| Formula | Space group | Functional | Calculated widest gap near the Fermi level [eV] | Calculated gap between filled and empty levels [eV] | measured |
|---|---|---|---|---|---|
| monoclinic Ag2CO3 | P21/m | r²SCAN+SOC | 0.811 | 0.811 | band gap = 2.5 eV (monoclinic) |